Calculated properties

(101̄0) SnInPt₄Ba₂ surface [P3̄m1], 12.0 Å film | HSE06 | work function: 3.44 eV